First-principles data

| formula | symmetry | theory | density of states N(E) averaged over approximately EF ± 0.2 eV [states/eV per atom] | spin polarisation in the vicinity of the Fermi level [%] | maximum local spin moment [μ_B] | lab value |
|---|---|---|---|---|---|---|
| MnAu2 | I4/mmm | DFT (PBE) | 0.331 | -6.49 | 3.879 | ordered moment 3 μB (CaC2 type, for Mn) |